First-principles data

ordered ZnS0.5Se0.5 (space group Cm), (010) face, 3.9 Å film by PBE => E_vac − E_VBM 5.84 eV
Ag1 Se2 Y1 (space group P3m1), (11-20) face, 6.2 Å film by LDA => calculated smallest direct gap 1.347 eV
Cs2 S3 (space group Cmc21), (100) face, 15.1 Å film by PBEsol => EA 2.87 eV
1T-TiTe2 (space group P-3m1), sheet, 3 layers by LDA => N(E) within ~0.2 eV of EF 0.497 states/eV per atom